Calculated properties

At the r²SCAN level, rhombohedral SnAu8Ca3 in R3m, rhombohedral shows an interband contribution to ε_2 at 0.5 eV of 137, an interband contribution to ε_2 at 0.75 eV of 82, an interband contribution to ε_2 at 1 eV of 47, an interband contribution to ε_2 at 1.25 eV of 37, an interband contribution to ε_2 at 1.5 eV of 23 and an interband contribution to ε_2 at 2 eV of 12. At the r²SCAN level, monoclinic Ga2In3Ni4 in C2/m, monoclinic shows an unscreened Drude plasma energy of 4.51 eV, a smallest eigenvalue of the unscreened plasma frequency tensor of 3.71 eV, a lowest plasmon energy ħω_pl of 13.67 eV, a Q_LSP (−ε′/ε″) at 633 nm of 0.09, an absorptance averaged over the solar spectrum in the opaque limit of 40 % and a T_lum (film thickness 10 nm) of 28 %. At the r²SCAN level, tetragonal Rh2Mg9Ba in I41/amd, tetragonal shows a CIELAB lightness of 84, an a* coordinate in CIELAB color space of 1, a CIELAB b* of 0.00 and a CIELAB chroma C* of 1. At the r2SCAN+U shifted to the HSE06 gap level, orthorhombic MoY3O7 in C2221, orthorhombic shows a long-wavelength refractive index of 2.18, an ε_∞ of 4.75, an index of refraction at 589 nm of 2.17, a birefringence Δn at long wavelengths of 0.094, an optical anisotropy Δn (589 nm) of 0.196 and a threshold energy for direct absorption of 1 per micrometer of 1.93 eV.